{"compound": "K4CdAs2", "space_group": "R-3m, No. 166", "system": "same cell size and shape as K4ZnAs2", "method": "DFT (PBEsol)", "average nearest-neighbour interatomic distance [angstrom]": 2.925, "mean bond length between the Cd site and its 2 nearest neighbours [angstrom]": 2.455}
{"compound": "CoNiAl2", "space_group": "P4/mmm, No. 123", "method": "MEAM (force field)", "remark": "doubtful: it relaxed to a cell whose proportions differ from the given one's by over 8%; without LO-TO splitting", "highest-frequency Γ mode without LO–TO splitting [cm⁻¹]": 437}
{"compound": "CsCl-type PdLi", "space_group": "Pm-3m", "system": "+1% biaxial strain in the (001) plane", "method": "PET-OMAD-S (machine-learned potential)", "ΔE vs. the undeformed cell [meV atom⁻¹]": 0.715, "half-trace of the in-plane stress tensor (compression negative) [GPa]": 0.907}
{"compound": "PbSnPF", "space_group": "Amm2, No. 38", "method": "rev-vdW-DF2", "E_form [eV/atom]": -0.67}
{"compound": "RuIr3Ni2", "space_group": "P3m1", "method": "RPBE", "V/N [Å3/atom]": 13.6}
{"compound": "ScGe2SbTe5", "space_group": "P3m1, No. 156", "method": "r2SCAN+rVV10", "calculated band gap E_g [eV]": 0.40}
{"compound": "Li8SiGeO8", "space_group": "Amm2, No. 38", "system": "ε_[010] = +1.6%, uniaxial", "method": "PET-OMAD-S (machine-learned potential)", "ΔE vs. the undeformed cell [meV atom⁻¹]": 1.025, "tension-positive uniaxial stress [GPa]": 2.244}
{"compound": "Zr2N2O", "space_group": "C2/m", "method": "MACE-MPA-0 (machine-learned potential)", "total-energy difference E − E_Pm [meV atom⁻¹]": -43.36}